DFT results

amorphous SiO2 with 4.1×10¹⁴ OH/cm², Mo(CO)6 adsorbed on a full inhibitor layer of benzotriazole (bound by benzotriazole + OH* → C6H4N3* + H2O; 2.1 per nm²), less one molecule per cell,, slab cell with a surface area of 1.45 nm² by transition-state theory on HSE06-D3(BJ)//r²SCAN+rVV10 (remark: not checked against measurements; one patch of a glass that a learned potential made; the reference layer relaxed to a lower form; the slab has a lower form; with estimated vibrations) => Arrhenius desorption activation energy of the intact molecule at 250 °C 0.55 eV, log10 of the rate constant for non-dissociative desorption in s⁻¹ at 150 °C 9.8, log10 of the rate constant for non-dissociative desorption in s⁻¹ at 250 °C 11.1, log10 of the rate constant for non-dissociative desorption in s⁻¹ at 350 °C 12.0
bare Ru(0001), methoxo(methyl)bis(methylcyclopentadienyl)hafnium adsorbed on a full inhibitor layer of butanal (bound by butanal → C4H7O* + ½ H2; 3.8 per nm²), 1.57 nm² cell by transition-state theory on rev-vdW-DF2//r²SCAN+rVV10 (remark: not checked against measurements; with estimated vibrations) => Arrhenius desorption activation energy of the intact molecule at 250 °C 0.59 eV, log10 of the rate constant for non-dissociative desorption in s⁻¹ at 150 °C 11.6, log10 of the rate constant for non-dissociative desorption in s⁻¹ at 250 °C 13.0
amorphous HfO2 with a surface F density of 6.7 nm⁻², RuO4 adsorbed, slab cell with a surface area of 1.19 nm² by transition-state theory on r²SCAN+rVV10 (remark: not checked against measurements; one patch of a glass that a learned potential made; the slab has a lower form) => Arrhenius desorption activation energy of the intact molecule at 250 °C 0.95 eV, log10 A (s⁻¹), molecular desorption, 250 °C 15.9, log10 of the rate constant for non-dissociative desorption in s⁻¹ at 150 °C 4.6, log10 of the rate constant for non-dissociative desorption in s⁻¹ at 250 °C 6.7, log10 of the rate constant for non-dissociative desorption in s⁻¹ at 350 °C 8.2, log10 of the rate constant for non-dissociative desorption in s⁻¹ at 450 °C 9.2
a-Si3N4 with 4.3 NH2/nm² and 4.3 NH/nm², RuO4 adsorbed on a full inhibitor layer of benzenethiol (bound by PhSH + NH2* → C6H5S* + NH3; 3.4 per nm²), less one molecule per cell,, slab cell with a surface area of 1.16 nm² by transition-state theory on optB88-vdW//r²SCAN+rVV10 (remark: not checked against measurements; one patch of a glass that a learned potential made; the slab has a lower form; with estimated vibrations) => Arrhenius desorption activation energy of the intact molecule at 250 °C 0.48 eV, log10 of the rate constant for non-dissociative desorption in s⁻¹ at 150 °C 9.7, log10 of the rate constant for non-dissociative desorption in s⁻¹ at 250 °C 10.8, log10 of the rate constant for non-dissociative desorption in s⁻¹ at 350 °C 11.5